Computed values

At the HSE06 level, PbCsBr₂Cl [Cmc2₁] shows an E_form of -1.50 eV atom⁻¹.

At the PBEsol level, WMn2Ga [Fm-3m] shows an E_form of -0.12 eV atom⁻¹.

At the HSE06 level, Si4Ge3Sn [P3m1] shows an E_form of 0.08 eV atom⁻¹.

At the PET-OMAD-S+D3(BJ) (machine-learned potential) level, SnZnAg₂S₃Se [Cm] shows an E_form of -0.37 eV atom⁻¹.

According to LDA, NiCo₄ [Immm] (remark: doubtful: it includes the strain energy of another functional's geometry) has an E_form of 0.05 eV atom⁻¹.

At the HSE06 level, ZnCuPtSr [R3m] shows an E_form of -0.54 eV atom⁻¹.

At the PBEsol level, PtTiCaSrO₆ [I4̄] shows an E_form of -2.42 eV atom⁻¹.

At the BEEF-vdW level, AgAu [Pmma] shows an E_form of -0.06 eV atom⁻¹. When Ag0.5Au0.5 (alloy, Fm-3m) is measured, the formation enthalpy is -0.95 kcal/mol (solid solution).

At the PBEsol level, RbCuAg2TeSe [Cm] shows an E_form of -0.31 eV atom⁻¹.

At the PET-OMat-S (machine-learned potential) level, FeMn₂Ge [F4̄3m] shows an E_form of -0.15 eV atom⁻¹.

According to PBEsol, RbCsO₂Cl [Cm] has an E_form of -1.27 eV atom⁻¹.

According to optB88-vdW, Ge₅C₃ [Cm] (remark: doubtful: it includes the strain energy of another functional's geometry) has an E_form of 0.64 eV atom⁻¹.